Calculated properties

Q: What does HSE06 give for an oxygen divacancy in indium gallium zinc oxide in P2/m, no. 10 (with its cations ordered, in its lowest form at each charge) (remark: its two charges lie on unlike sites or axes; a charge isn't stable at this strain; not checked against measurements)?
A: The transition level above the valence band top at a hydrostatic volume change of +1.5% (+2/0) is 3.088 eV, the transition level above the valence band top at +2% biaxial strain in the (001) plane (+2/0) is 2.980 eV and the transition level above the valence band top at +1% strain under uniaxial stress along [100] (+2/0) is 3.013 eV.